Crystal, Case, Theory, Remark, "Decadic logarithm of the rate per available site in 1/s, from the gas phase over the barrier, at 1 Torr and 100 °C", "Decadic logarithm of the rate per available site in 1/s, from the gas phase over the barrier, at 1 Torr and 200 °C", "Decadic logarithm of the rate per available site in 1/s, from the gas phase over the barrier, at 1 Torr and 300 °C", "Decadic logarithm of the rate per available site in 1/s, from the gas phase over the barrier, at 1 Torr and 400 °C", "log k (base 10, s⁻¹) referenced to the adsorbed state, T = 100 °C"
α-cristobalite SiO2(101) terminated by 4.9 non-geminal single silanol groups per nm², "reaction O-SbBr2* + H2O → O-SbBr(OH)* + HBr (co-reactant's ligand exchange; following O-H* + SbBr3 → O-SbBr2* + HBr; the grafted Sb is bonded to one O of the surface), 1.63 nm² cell", transition-state theory on RPBE//r²SCAN+rVV10, r2SCAN+rVV10 missed its lab check on barriers; a barrierless path may exist; a lower path may exist, -6.2, -4.7, -3.7, -3.0, 2.8